{"compound": "GaSn11", "space_group": "No. 8", "system": "-1.6% biaxial strain in the (001) plane", "method": "PBE+D3(BJ)", "density of states within about 0.4 eV of the Fermi level [states/eV per atom]": 0.461}
{"compound": "AgSe", "space_group": "No. 66", "method": "WC", "density of states within about 0.4 eV of the Fermi level [states/eV per atom]": 0.360}
{"compound": "BAlNSb", "space_group": "No. 156", "system": "at 4 GPa", "method": "r2SCAN meta-GGA", "density of states within about 0.4 eV of the Fermi level [states/eV per atom]": 0.147}
{"compound": "W3ReO12", "space_group": "No. 8", "system": "at 5 GPa", "method": "MS2", "density of states within about 0.4 eV of the Fermi level [states/eV per atom]": 0.115}